amorphous InGaZnO4, O atom (neighbours Ga at 1.88 Å (which has 4 O), Zn at 2.04 Å (4 O), Zn at 2.04 Å (5 O), In at 2.14 Å (5 O)), defect-free, quenched sample 6, 1 eV broadening, energy scale calibrated to ZnO's measured peak
functional: LAK with a full core hole on r2SCAN geometries
remark: such values missed their lab check; a learned potential made the glass
onset of the O K-edge absorption (where the cross-section reaches 0.25 Mb): 532.58 eV
centroid of the O K-edge absorption (over 528 to 548 eV): 538.49 eV
peak energy of the O K-edge absorption (1st of 3 peaks): 535.1 eV
peak energy of the O K-edge absorption (2nd of 3 peaks): 538.3 eV
peak energy of the O K-edge absorption (3rd of 3 peaks): 545.0 eV

amorphous 1:3:6 indium-gallium-zinc oxide, O atom (neighbours Ga at 1.84 Å (which has 4 O), Zn at 1.94 Å (5 O), Zn at 2.31 Å (5 O), In at 2.34 Å (6 O)), non-defective cell, melt-quench realization 1, spectrum broadened by 1 eV, photon energies calibrated using the experimental ZnO peak
functional: r2SCAN with half a core hole
remark: such values missed their lab check; a learned potential made the glass
onset of the O K-edge absorption (where the cross-section reaches 0.25 Mb): 531.85 eV
centroid of the O K-edge absorption (over 528 to 548 eV): 538.81 eV
peak energy of the O K-edge absorption (1st of 4 peaks): 533.9 eV
peak energy of the O K-edge absorption (2nd of 4 peaks): 537.1 eV
peak energy of the O K-edge absorption (3rd of 4 peaks): 539.2 eV
peak energy of the O K-edge absorption (4th of 4 peaks): 543.6 eV

amorphous oxide of In and Zn in the atomic ratio 1:1, O atom (neighbours Zn at 2.01 Å (which has 4 O), In at 2.07 Å (4 O), In at 2.20 Å (6 O); 2.69 Å from the defect) at an O vacancy (charge +2; the missing O was bonded to 2 In and 2 Zn; nearest metals Zn at 2.1 Å, In at 2.3 Å, In at 2.5 Å, Zn at 3.0 Å and Zn at 3.1 Å), broadening of 1 eV, energy axis shifted so the ZnO peak matches experiment
functional: r2SCAN with a full core hole
remark: such values missed their lab check; a learned potential made the glass
onset of the O K-edge absorption (where the cross-section reaches 0.25 Mb): 531.13 eV
centroid of the O K-edge absorption (over 528 to 548 eV): 538.06 eV
peak energy of the O K-edge absorption (1st of 4 peaks): 533.0 eV
peak energy of the O K-edge absorption (2nd of 4 peaks): 536.6 eV
peak energy of the O K-edge absorption (3rd of 4 peaks): 537.9 eV
peak energy of the O K-edge absorption (4th of 4 peaks): 543.1 eV